First-principles data

Within DFT (PBEsol), Ta3Nb3As5P (Cm) is found to have a formation energy of -0.73 eV per atom. The (0001) surface plane of t-tellurium (21.9 Å thick film) was studied in DFT (PBE), where its mean distance to the nearest neighbour equals 2.868 Å, its distance between the film's outermost nuclei equals 18.85 Å and its shortest distance between two atoms equals 2.772 Å.